Computed values

Within r2SCAN, Hg$_{3}$AuSi$_{2}$OF$_{13}$($\bar{1}$11) surface (P1, triclinic) (remark: perhaps lowered by a distortion) is found to have a surface energy σ of 0.34 J/m^2.

The (10-11) surface of AuCrS2 (#194) was studied in r2SCAN, where its surface energy σ equals 0.79 J/m^2.

The (111) face of Zr$_{3}$NbNi$_{2}$ intermetallic (Fd$\bar{3}$m, cubic) (ISPIN = 1) was studied in r2SCAN (remark: perhaps lowered by a distortion), where its surface energy σ equals 2.04 J/m^2.

Within r²SCAN+U, the (0001) surface of ZnMnO2 (P3m1) (remark: may be polar) is found to have a surface energy σ of 1.44 J/m^2.

The (112) surface of CaNbO3 (Pnma) was studied in PBEsol, where its surface energy σ equals 1.40 J/m^2.

The (10-14) surface of CsZr3F13 (R-3m) was studied in r²SCAN+rVV10, where its surface energy σ equals 0.35 J/m^2.

Within r2SCAN, the (210) surface of Ca2SiO4 (P4/mmm) (remark: may be polar) is found to have a surface energy σ of 1.37 J/m^2.

Within r²SCAN+rVV10, the (114) face of Y$_{2}$MgS$_{4}$ (yttrium magnesium sulfide) (I$\bar{4}$m2, tetragonal) is found to have a surface energy σ of 0.85 J/m^2.

The (103) face of Ni$_{4}$Pd$_{3}$Cu intermetallic (P4mm, tetragonal) was studied in r2SCAN, where its surface energy σ equals 1.82 J/m^2.

The (11-22) surface of MoAl5 (P6322) was studied in r2SCAN, where its surface energy σ equals 1.64 J/m^2.

Within r2SCAN, the (10$\bar{1}$0) face of Mn$_{3}$N (manganese nitride) (P6$_{3}$22, hexagonal) is found to have a surface energy σ of 1.48 J/m^2.

Within r2SCAN, Cu$_{2}$ZnCr$_{8}$TiS$_{16}$(001) surface (P$\bar{4}$m2, tetragonal) (remark: may be polar) is found to have a surface energy σ of 0.75 J/m^2.